Q: What does r2SCAN+D3(BJ) give for K2LaYO4 (No. 10) ([010]–[001] shear strain: +3.38%) (remark: without LO-TO splitting)?
A: The ω_max(Γ) is 493 1/cm.